Simulation summary

* C12H10Cl2ZnN2O4 in P-1, -3% uniaxial strain along [100]: HSE06+D3 longest distance from O to its first shell of neighbours 1.236 Å, mean transverse strain 0.811 %
* triclinic C$_{17}$H$_{15}$NO$_{4}$ in P1, no. 1, under 3 GPa: HSE06+D3 longest distance from O to its first shell of neighbours 1.231 Å, change in volume -13.89 %
* monoclinic C$_{6}$H$_{3}$Cl$_{2}$NO$_{2}$ in P2$_{1}$/m, no. 11, under 6 GPa: r²SCAN+D3(BJ) longest distance from O to its first shell of neighbours 1.226 Å, change in volume -19.97 %
* monoclinic C$_{18}$H$_{8}$N$_{4}$O$_{2}$ in C2/m, no. 12, under 4 GPa: HSE06+D3 longest distance from O to its first shell of neighbours 1.228 Å, change in volume -14.27 %
* triclinic C10 Hg1 Mn2 O10 in P$\bar{1}$, no. 2: r²SCAN+rVV10 longest distance from O to its first shell of neighbours 1.148 Å
* monoclinic Bi1 Ca2 Mn1 O6 in C2/m, no. 12, -0.8% [010] uniaxial strain: DFT (r2SCAN) longest distance from O to its first shell of neighbours 1.946 Å, mean transverse strain 0.200 %
* C4H5IN2O in P-1, -1.5% biaxial strain in the (010) plane: HSE06+D3 longest distance from O to its first shell of neighbours 1.398 Å, strain normal to the (010) plane 1.066 %
* triclinic K1 O4 Se1 in P$\bar{1}$, no. 2: hybrid DFT (HSE06) longest distance from O to its first shell of neighbours 1.615 Å
* monoclinic Ge1 O8 Ti2 Zr1 in Cm, no. 8, under 2.5 GPa: DFT (r2SCAN) longest distance from O to its first shell of neighbours 2.433 Å, change in volume -1.256 %
* monoclinic Ba2 Bi2 O5 in P2$_{1}$/c, no. 14, under 1.5 GPa: DFT (r2SCAN) longest distance from O to its first shell of neighbours 2.262 Å, change in volume -3.063 %
* triclinic C$_{7}$H$_{3}$ClN$_{2}$O$_{2}$ in P$\bar{1}$, no. 2, -0.8% [010] uniaxial strain: HSE06+D3 longest distance from O to its first shell of neighbours 1.221 Å
* MgZn7O8 in Cm, +0.8% biaxial strain in the (100) plane: DFT (r2SCAN) longest distance from O to its first shell of neighbours 1.993 Å, strain normal to the (100) plane -0.957 %
* orthorhombic zirconium titanate (ZrTiO$_{4}$) in Pmmm, no. 47, +1.2% [010] uniaxial strain: DFT (r2SCAN) longest distance from O to its first shell of neighbours 2.137 Å, mean transverse strain -0.153 %
* FeSeO in P21/c, at 5 GPa: hybrid DFT (HSE06) longest distance from O to its first shell of neighbours 2.108 Å, change in volume -3.127 %
* güggenite (MgCu$_{2}$O$_{3}$): DFT (r2SCAN) longest distance from O to its first shell of neighbours 2.145 Å
* Ca2RuO4 in Cmce: DFT (r2SCAN) longest distance from O to its first shell of neighbours 2.275 Å
* orthorhombic Mg1 O3 V1 in Cmcm, no. 63, (100) plane strained biaxially by +1.6%: hybrid DFT (HSE06) longest distance from O to its first shell of neighbours 2.063 Å, strain normal to the (100) plane -0.729 %
* triclinic C$_{7}$H$_{5}$Br$_{2}$NO$_{2}$ in P$\bar{1}$, no. 2, under 3 GPa: r²SCAN+D3(BJ) longest distance from O to its first shell of neighbours 1.004 Å, change in volume -13.60 %
* orthorhombic O6 Te1 W1 in Cmmm, no. 65, (100) plane strained biaxially by -1.6%: DFT (r2SCAN) longest distance from O to its first shell of neighbours 1.928 Å, strain normal to the (100) plane 0.555 %
* Nb12O29 in C2/m, +1.6% biaxial strain in the (100) plane: DFT (r2SCAN) longest distance from O to its first shell of neighbours 2.414 Å, strain normal to the (100) plane -1.480 %
* orthorhombic C$_{6}$H$_{11}$NO$_{2}$ in Pna2$_{1}$, no. 33, under 8 GPa: r²SCAN+D3(BJ) longest distance from O to its first shell of neighbours 1.259 Å, change in volume -17.62 %
* layered perovskite strontium pyroniobate in Cmc2$_{1}$, no. 36, (001) plane strained biaxially by -1.5%: DFT (r2SCAN) longest distance from O to its first shell of neighbours 2.367 Å, strain normal to the (001) plane 1.518 %
* monoclinic lead(II) oxalate (PbC$_{2}$O$_{4}$) in C2/c, no. 15, (010) plane strained biaxially by +1.6%: r²SCAN+rVV10 longest distance from O to its first shell of neighbours 1.269 Å, strain normal to the (010) plane -1.949 %
* triclinic Bi2 C15 O15 W3 in P$\bar{1}$, no. 2, under 1.5 GPa: r²SCAN+rVV10 longest distance from O to its first shell of neighbours 1.152 Å